First-principles data

Compound  Case  Method  Remark  Adsorption energy (negative if bound) [eV]
Zr(NMe2)4 adsorbed on hydroxylated monoclinic HfO2(-111), with 2.3 terminal OH and 2.3 bridging OH per nm²  molecular adsorbate, areal density 0.76 nm⁻²  r2SCAN+rVV10  not checked against measurements; at best metastable, as a reacted form is lower in r2SCAN+rVV10  -3.22